Compound & Case & Functional & Remark & Result \\
\hline
surface reaction SiH$_{3}$SiH$_{2}$SiH$_{2}$(ad) → SiH$_{2}$SiH$_{2}$(ad) + SiH$_{3}$(ad) on Si-terminated MoSi$_{2}$(10$\bar{1}$1) (hexagonal phase) & - & RPBE//rev-vdW-DF2 & a bond is so stretched that an adsorbate may be little more than its pieces; only an estimate, as no saddle converged; further bonds break past the saddle & activation barrier from the adsorbed reactant 0.92 eV \\
gaseous BCl2(OMe)⁺ & doublet, cation of: dichloro(methoxy)borane & ωB97X-D3(BJ) & - & zero-point energy 1.341 eV; lowest harmonic wavenumber 80 cm-1; highest harmonic wavenumber 3224 cm-1 \\